Simulation summary

r2SCAN+rVV10 run on C in Immm, (101) surface finished: CBM depth below vacuum (semi-local functional) = 4.47 eV, ionization energy (IE) calculated with a semilocal XC functional = 5.40 eV [experiment: C (diamond, Fd-3m): electron affinity = -1.3 eV (single crystal, hydrogen-terminated surface, not bare); C60 (fullerite, Fm-3m): ionisation energy = 6.1 eV (UPS and inverse photoemission)]
r2SCAN+rVV10 run on rubidium silver bismuth chloride (Rb2AgBiCl6) in Fm-3m, (110) facet (remark: about 1.2 eV less on a face of like energy; the crystal distorts in a learned potential) finished: CBM depth below vacuum (semi-local functional) = 3.79 eV, ionization energy (IE) calculated with a semilocal XC functional = 5.89 eV
r2SCAN+rVV10 run on 8H-SiC in P63mc, (11-20) surface finished: CBM depth below vacuum (semi-local functional) = 4.08 eV, ionization energy (IE) calculated with a semilocal XC functional = 6.18 eV [experiment: SiC (6H, P63mc): electron affinity = 3.45 eV; SiC (cubic, F-43m): ionisation energy = 7 eV (photoemission threshold)]
r2SCAN+rVV10 run on Zn3Te2Se in Cc, (010) surface finished: CBM depth below vacuum (semi-local functional) = 3.77 eV, ionization energy (IE) calculated with a semilocal XC functional = 5.49 eV
r2SCAN+rVV10 run on gadolinium oxynitrate (GdO(NO3)) in Aem2, (100) facet finished: CBM depth below vacuum (semi-local functional) = 4.83 eV, ionization energy (IE) calculated with a semilocal XC functional = 8.19 eV
r2SCAN+rVV10 run on NaLa(CO3)2 in Pmc21, (010) surface (remark: a learned potential puts a cut that couldn't be used 0.09 J/m² lower) finished: CBM depth below vacuum (semi-local functional) = 1.34 eV, ionization energy (IE) calculated with a semilocal XC functional = 6.18 eV
r2SCAN+rVV10 run on magnesium cadmium selenide Mg2CdSe3 in Cc, (010) facet finished: CBM depth below vacuum (semi-local functional) = 4.04 eV, ionization energy (IE) calculated with a semilocal XC functional = 6.50 eV
r2SCAN+rVV10 run on strontium tin oxide SrSnO2 in P2_1/m, (001) facet finished: CBM depth below vacuum (semi-local functional) = 3.37 eV, ionization energy (IE) calculated with a semilocal XC functional = 5.49 eV
r2SCAN+rVV10 run on strontium gallium tantalate (Sr2GaTaO6) in I4/m, (001) facet (remark: from the mean of two faces 2.2 eV apart; about 1.9 eV more on a face of like energy) finished: CBM depth below vacuum (semi-local functional) = 0.81 eV, ionization energy (IE) calculated with a semilocal XC functional = 5.44 eV
r2SCAN+rVV10 run on barium tin chloride BaSn2Cl6 in C2/m, (001) facet finished: CBM depth below vacuum (semi-local functional) = 2.71 eV, ionization energy (IE) calculated with a semilocal XC functional = 6.13 eV
DFT (r2SCAN) run on lead metaarsenite (PbAs2O4) in P2_1/c, (011) facet finished: CBM depth below vacuum (semi-local functional) = 2.35 eV, ionization energy (IE) calculated with a semilocal XC functional = 5.66 eV
r2SCAN+rVV10 run on potassium lanthanum titanium oxide KLaTiO4 in P4/nmm, (001) facet finished: CBM depth below vacuum (semi-local functional) = 1.15 eV, ionization energy (IE) calculated with a semilocal XC functional = 4.07 eV
r2SCAN+rVV10 run on ZrNbO4F (100) surface in P222_1 finished: CBM depth below vacuum (semi-local functional) = 4.84 eV, ionization energy (IE) calculated with a semilocal XC functional = 8.41 eV
r2SCAN+rVV10 run on PbCN2 in Pnma, (001) surface finished: CBM depth below vacuum (semi-local functional) = 2.72 eV, ionization energy (IE) calculated with a semilocal XC functional = 4.69 eV
r2SCAN+rVV10 run on lithium copper selenide LiCuSe2 in Pnnm, (010) facet finished: CBM depth below vacuum (semi-local functional) = 5.32 eV, ionization energy (IE) calculated with a semilocal XC functional = 5.50 eV
DFT (r2SCAN) run on strontium gallium hydride SrGaH5 in Pnma, (101) facet finished: CBM depth below vacuum (semi-local functional) = 2.04 eV, ionization energy (IE) calculated with a semilocal XC functional = 5.96 eV
r2SCAN+rVV10 run on CdGaSbS (11-20) surface in R3m finished: CBM depth below vacuum (semi-local functional) = 4.24 eV, ionization energy (IE) calculated with a semilocal XC functional = 4.81 eV
DFT (r2SCAN) run on CaMg(AsO4)F in C2/c, (100) surface finished: CBM depth below vacuum (semi-local functional) = 2.74 eV, ionization energy (IE) calculated with a semilocal XC functional = 7.85 eV
r2SCAN+rVV10 run on Zn4SeS3 (11-20) surface in R3m finished: CBM depth below vacuum (semi-local functional) = 3.80 eV, ionization energy (IE) calculated with a semilocal XC functional = 5.94 eV
r2SCAN+rVV10 run on NaBC (0001) surface in P6_3/mmc finished: CBM depth below vacuum (semi-local functional) = 1.74 eV, ionization energy (IE) calculated with a semilocal XC functional = 3.10 eV
r2SCAN+rVV10 run on Ag2HgSiTeS3 (221) surface in Cm (remark: a learned potential puts a cut that couldn't be used 0.09 J/m² lower) finished: CBM depth below vacuum (semi-local functional) = 4.92 eV, ionization energy (IE) calculated with a semilocal XC functional = 5.55 eV
r2SCAN+rVV10 run on β-hafnium nitride bromide (0001) surface in R-3m finished: CBM depth below vacuum (semi-local functional) = 4.25 eV, ionization energy (IE) calculated with a semilocal XC functional = 6.35 eV
r2SCAN+rVV10 run on praseodymium orthotantalate (PrTaO4) in P2_1/c, (100) facet (remark: about 1.0 eV more on a face of like energy; 4f levels left out) finished: CBM depth below vacuum (semi-local functional) = 2.05 eV, ionization energy (IE) calculated with a semilocal XC functional = 6.14 eV
r2SCAN+rVV10 run on perovskite HoVO3 (121) surface (remark: 4f levels left out) finished: CBM depth below vacuum (semi-local functional) = 3.71 eV, ionization energy (IE) calculated with a semilocal XC functional = 3.95 eV
r2SCAN+U+rVV10 run on nickel monoxide (NiO) in Fm-3m, (100) facet finished: CBM depth below vacuum (semi-local functional) = 1.87 eV, ionization energy (IE) calculated with a semilocal XC functional = 5.32 eV [experiment: NiO (Fm-3m): electron affinity = 1.8 eV, ionisation energy = 5.4 eV]
r2SCAN+rVV10 run on Zn2GeTe4 (101) surface in I-42m finished: CBM depth below vacuum (semi-local functional) = 4.61 eV, ionization energy (IE) calculated with a semilocal XC functional = 5.26 eV
r2SCAN+rVV10 run on LaSF in P4/nmm, (001) surface finished: CBM depth below vacuum (semi-local functional) = 4.78 eV, ionization energy (IE) calculated with a semilocal XC functional = 6.60 eV
r2SCAN+rVV10 run on lead erbium iodide PbEr2I2 in R-3m, (0001) facet (remark: 4f levels left out) finished: CBM depth below vacuum (semi-local functional) = 3.85 eV, ionization energy (IE) calculated with a semilocal XC functional = 3.96 eV
DFT (r2SCAN) run on Ca11(CN2)2N6 (001) surface in P4_2/mnm (remark: about 0.7 eV more on a face of like energy; a learned potential puts a cut that couldn't be used 0.33 J/m² lower) finished: CBM depth below vacuum (semi-local functional) = 1.60 eV, ionization energy (IE) calculated with a semilocal XC functional = 2.74 eV
DFT (r2SCAN) run on C3A (Ca3Al2O6) in I4/mmm, (001) facet finished: CBM depth below vacuum (semi-local functional) = 1.15 eV, ionization energy (IE) calculated with a semilocal XC functional = 4.36 eV
DFT (r2SCAN) run on tetralithium pyrophosphate (Li4P2O7) in P-1, (010) facet finished: CBM depth below vacuum (semi-local functional) = 0.54 eV, ionization energy (IE) calculated with a semilocal XC functional = 7.00 eV
r2SCAN+rVV10 run on calcium aluminum antimonide Ca5Al2Sb6 in Pbam, (110) facet (remark: about 0.6 eV less on a face of like energy) finished: CBM depth below vacuum (semi-local functional) = 4.28 eV, ionization energy (IE) calculated with a semilocal XC functional = 4.62 eV